Calculated properties

monoclinic intermetallic Ni<sub>3</sub>Cu in C2/m, (010)-oriented surface, 6.2 Å thick / HSE (remark: doubtful) / electron work function 4.2 eV
tetragonal europium chromium oxide (EuCrO<sub>4</sub>) in I4<sub>1</sub>/amd, (110)-oriented surface, 10.3 Å thick / GGA-PBEsol / electron work function 4.7 eV
Cd2Hg2ZnSe5 in I-4m2, (100) surface, 8.5 Å film / GGA-PBEsol / electron affinity 4.6 eV
orthorhombic hafnium zirconium gallium oxide (Hf<sub>5</sub>ZrGa<sub>2</sub>O<sub>2</sub>) in Amm2 / HSEsol+SOC (remark: doubtful: it includes the strain energy of another functional's geometry) / ΔH<sub>mix</sub> relative to Zr<sub>3</sub>GaO (Cmcm) and Hf<sub>3</sub>GaO (Cmcm) 2.081 meV atom⁻¹